| crystal | space group | system | functional | result |
|---|---|---|---|---|
| Mg2Mn3O8 | P63mc | - | r2SCAN+U | magnetic moment per atom 0.69 μB/atom |
| EuZnGe | P63/mmc | (0001) surface | r²SCAN | work function 1.97 eV |
| TlBiSe2 (thallium bismuth selenide) | R-3m, rhombohedral | - | r2SCAN+rVV10 | formation energy -0.51 eV/atom |
| double perovskite Ba2ScSbO6 | - | - | r²SCAN | shear modulus of elasticity 101 GPa; E 248 GPa |
| YFe4Si2 | Pnnm, orthorhombic | - | r²SCAN | bulk modulus B 135 GPa |
| NaSi2N3 | Cmc21, orthorhombic | - | HSE06, without spin-orbit coupling | computed energy gap of the cell's light-absorbing material 5.81 eV |
| Cu6TiWS8 | F-43m, cubic | - | HSE06 with spin-orbit coupling | HSE06 band gap reduction due to spin-orbit coupling 0.07 eV |
| Th2Ni2Pd | P4/mbm | - | r²SCAN | bulk modulus B 116 GPa |
| Ca2BeN2 | C2/m, monoclinic | - | r²SCAN | bulk modulus B 71 GPa |
| β-manganese(II) sulfide | - | - | r2SCAN+rVV10 | energy of the rocksalt phase relative to this phase 13 meV per atom |
| Ga2AlN3 | Cmc21, orthorhombic | - | AFQMC on cohesion (with the RPA's size correction) | cohesive energy from auxiliary-field quantum Monte Carlo 5.01 eV/atom; fraction of the cohesive energy due to electron correlation 41 % |
| stannite CuZn2InS4 | - | - | r²SCAN | mean atomic volume 20.4 A^3/atom |
| Mn2Fe | I4/mmm, tetragonal | - | r2SCAN+DMFT at 600 K with a fixed double counting, paramagnetic | paramagnetic DMFT band gap 0.0 eV; maximum instantaneous local moment along a single axis (DMFT) 2.98 Bohr magnetons; DMFT local moment m_loc on long timescales 2.42 Bohr magnetons |
| MnTaOF5·4H2O | P21 | - | r2SCAN+U+rVV10 | bulk modulus B 20 GPa |
| Rb2K2OI2 | I4/mmm, tetragonal | - | HSE | computed lowest direct bandgap 2.44 eV |
| Ti4CN | P21/c | - | r2SCAN+DMFT at 600 K with a fixed double counting, paramagnetic | paramagnetic DMFT band gap 0.0 eV; mass renormalisation factor within DMFT 1.15; DMFT Sommerfeld coefficient per mole of formula units 8.7 mJ/(mol K²); maximum instantaneous local moment along a single axis (DMFT) 1.56 Bohr magnetons; largest PM-state long-lived site magnetic moment along one axis calculated with DMFT 0.08 Bohr magnetons |